Computed values

BaPbUCoO6 in F-43m was studied in hybrid DFT (HSE06) (remark: doubtful: it includes the strain energy of another functional's geometry), where its energy of mixing from Ba2UCoO6 and Pb2UCoO6 in the Fm-3m structure equals 0.654 meV/atom.